{"formula": "ordered Hf₀.₅Zr₀.₅SnO₄", "sg": "P2", "xc": "MACE-MPA-0 (machine-learned potential)", "bulk modulus [GPa]": 154}
{"formula": "Ru₄Mo₃", "sg": "R-3m", "xc": "PET-OMat-S (machine-learned potential)", "bulk modulus [GPa]": 266}